Calculated properties

Ni3Zr7 in P63mc; r²SCAN; volume 19.6 Å³/atom
ZrSc3Tl3Te8 in R-3m; r2SCAN+rVV10; volume 32.5 Å³/atom
Au12In3Ga in P4/mmm; r²SCAN; volume 18.1 Å³/atom
PuK2Cs3F9 in P-3m1; r²SCAN; volume 22.9 Å³/atom
BaFeRhP2 in I-4m2; r²SCAN; volume 19.6 Å³/atom
Zr2Ti4Au3N3 in C2/c; r²SCAN; volume 14.2 Å³/atom
AlZn8 in I4/mmm; r²SCAN; volume 15.0 Å³/atom
CrH2Cl6 in C2/c; r2SCAN+U+rVV10; volume 21.0 Å³/atom
ZnPd3Mn2 in P2/m; r²SCAN; volume 14.5 Å³/atom
MnNaK2O4 in Fddd; r2SCAN+U; volume 15.6 Å³/atom
Ba3Ag4In2 in C2/m; r²SCAN; volume 30.8 Å³/atom
Fe2Mg3La4 in P2/m; r²SCAN; volume 27.9 Å³/atom
Sr2Zn3Ge in Fmmm; r²SCAN; volume 24.7 Å³/atom
Y4RhInGe4 in C2/m; r²SCAN; volume 21.5 Å³/atom
SnInPdRh in F-43m; r²SCAN; volume 17.2 Å³/atom
Ca3PdPt6B2 in R-3m; r²SCAN; volume 16.5 Å³/atom